wurtzite gallium monoarsenide [P6$_{3}$mc], substitutional Ru on the Ga site, on 1 of 24 sublattice sites; PBEsol+DMFT; largest long-lived d-shell local moment in the paramagnetic state 0.406 μ_B; max. instantaneous d moment 1.442 μ_B
C14 TaCo$_{2}$, substitutional Sc on the Ta site, on 1 of 12 sublattice sites; PBEsol+DMFT; largest long-lived d-shell local moment in the paramagnetic state 0.372 μ_B; max. instantaneous d moment 1.516 μ_B
CaRuFeP2 [I-4m2], neutral P vacancy, 25-atom cell; PBEsol+DMFT; largest long-lived d-shell local moment in the paramagnetic state 0.891 μ_B; max. instantaneous d moment 1.869 μ_B
FeBi2F8 [C2/m], (010) surface, 7.3 Å film; PBEsol+DMFT; largest long-lived d-shell local moment in the paramagnetic state 3.922 μ_B; max. instantaneous d moment 3.932 μ_B